First-principles data

4H-SiC, F(C)–P(Si) pair, 4H polytype, charge +2, on the C site with 4 Si at 1.89 Å and the Si site with 4 C at 1.89 to 1.90 Å, atom: P with 3 C at 1.83 to 1.87 Å, part of the defect
functional: PBEsol ΔSCF on r2SCAN geometries
remark: such values missed their lab check, which had only other elements
P 2p BE shift referenced to the phosphorus-on-silicon defect with charge +1: -1.33 eV

beta-Si₃N₄, P(Si)–V(N) pair, charge 0, on the N site with 3 Si at 1.73 to 1.74 Å, atom: P with 3 N at 1.71 to 1.72 Å, part of the defect
functional: PBEsol ΔSCF on r2SCAN geometries
remark: such values missed their lab check, which had only other elements
P 2p BE shift referenced to the phosphorus-on-silicon defect with charge +1: -2.68 eV

α-quartz SiO₂, P(Si)–Hᵢ pair, charge 0, atom: P with 1 H at 1.40 Å and 4 O at 1.59 to 1.67 Å, part of the defect
functional: r2SCAN ΔSCF
remark: such values missed their lab check, which had only other elements
P 2p BE shift referenced to the phosphorus-on-silicon defect with charge +1: -2.66 eV
initial-state component of the P 2p XPS chemical shift, referenced to phosphorus substituting for silicon in the +1 charge state: -2.34 eV
core-hole screening contribution to the P 2p binding-energy shift with respect to substitutional P_Si with charge +1: -0.32 eV

zinc-blende InP, Hᵢ–Hᵢ pair, charge 0, atom: P with 4 In at 2.55 to 2.58 Å, 3.0 Å from the defect
functional: r2SCAN ΔSCF
remark: such values missed their lab check, which had only other elements; one k-point can split like atoms by about 0.3 eV
P 2p XPS chemical shift relative to the defect-free host: -0.05 eV
initial-state contribution to the P 2p core-level shift relative to the perfect crystal: -0.04 eV
final-state relaxation contribution to the P 2p BE shift from the perfect-lattice value: -0.01 eV

wurtzite GaN [P63mc], P on N's site next to interstitial H, charge +1, atom: P with 4 Ga at 2.18 to 2.25 Å, part of the defect
functional: HSE06 ΔSCF on r2SCAN geometries
remark: such values missed their lab check, which had only other elements
P 2p BE shift referenced to the phosphorus-on-gallium defect with charge +2: -5.54 eV